Cd2Si2As3N (C2)
functional: MS-B86bl
remark: doubtful: it includes the strain energy of another functional's geometry
energy of mixing from CdSiAs2 and CdSiN2 in the I-42d structure: 96.81 meV/atom